Task: estimate the ωB97M-V//r2SCAN+rVV10 result for the reaction Zr(OH)2* + F* + H2O(g) → Zr(OH)3* + HF(g) at the added Zr atom (originally bonded to 6 F) on β-ZrF4(100) plus one ZrF4 formula unit (1.54 nm^2 surface supercell) (remark: not checked against measurements).
Answer: reaction energy of the ligand's uptake 0.19 eV

Q: What does r²SCAN give for an H atom (of a hydroxyl; nearest O at 0.974 and 1.95 Å; its O has Zn at 1.91 Å (which has 4 O), Ga at 2.03 Å (5 O)) at interstitial H (charge +1; as a hydroxyl; nearest metals Zn at 2.4 Å, Zn at 2.5 Å, Ga at 2.6 Å, Zn at 2.7 Å and Ga at 3.0 Å) in amorphous oxide of Ga and Zn in the atomic ratio 2:1 (remark: such values missed their lab check, which had only other elements; a learned potential made the glass; includes a lasting rearrangement of the glass)?
A: The quadrupole coupling C_Q of ²H is 0.262 MHz and the field-gradient asymmetry η is 0.06.